First-principles data

Ag2ZnSiSe3S (Pmn21, no. 31) by HSE (remark: doubtful: it includes the strain energy of another functional's geometry) → formation energy referenced to the Pmn21 phases of Ag2ZnSiS4 and Ag2ZnSiSe4 -4.739 meV per atom